compound, functional, remark, result
Al(100) [Fm-3m]/MgMoO4(110) [C2/m] interface, r²SCAN+rVV10, -, minimum interfacial distance 1.91 Å; interface dipole potential 1.02 eV
Mg(0001) deposited on Hf-terminated SrHfO3(010), r²SCAN+rVV10, this method failed a lab check: a work of adhesion's change between two substrates, ideal work of separation 0.840 J m-2; work of adhesion (lesser of the work of separation and twice the metal surface energy) 0.836 J m-2; contact angle θ 74.9 degrees
BaSiF6(10-10) [R-3m]/AgTcO4(112) [I41/a] interface, r²SCAN+rVV10, -, ideal work of separation 0.466 J m-2; minimum interfacial distance 2.43 Å; interface dipole potential 0.0778 eV
Al0.875Ga0.125As/In0.3125Ga0.6875As0.6875P0.3125 on GaAs(001), HSE06+SOC, -, conduction-band offset (In0.3125Ga0.6875As0.6875P0.3125 minus Al0.875Ga0.125As) -0.264 eV; valence-band offset (Al0.875Ga0.125As minus In0.3125Ga0.6875As0.6875P0.3125) -0.457 eV; calculated bandgap of Al0.875Ga0.125As 1.96 eV; calculated bandgap of In0.3125Ga0.6875As0.6875P0.3125 1.24 eV
"Pm-3m AuZn(110) on Pnnm InS(010), fit 3", r²SCAN+rVV10 with HSE06 band edges, this method failed a lab check: a barrier's change between two metals on one substrate, Schottky barrier Φn 1.16 eV; Schottky barrier Φp 0.731 eV
ScTaO4(010) [P2/c]/LiOH(001) [P4/nmm] interface, r²SCAN+rVV10, -, ideal work of separation 0.961 J m-2; minimum interfacial distance 1.71 Å; interface dipole potential 2.71 eV
"Ca0.5Pb0.5Zr0.5Hf0.5O3/SrHfO3, strained to Ca0.5Pb0.5Zr0.5Hf0.5O3 (001)", a dielectric-dependent hybrid+SOC, -, valence-band offset (Ca0.5Pb0.5Zr0.5Hf0.5O3 minus SrHfO3) 1.47 eV; calculated bandgap of Ca0.5Pb0.5Zr0.5Hf0.5O3 4.48 eV; calculated bandgap of SrHfO3 6.41 eV
"BaZrO3(100) [Pm-3m]/GeO2(100) [P42/mnm], lattice match 2", r²SCAN+rVV10 with HSE06 band edges, -, valence-band offset (BaZrO3 minus GeO2) 2.65 eV; conduction-band offset (BaZrO3 minus GeO2) 3.58 eV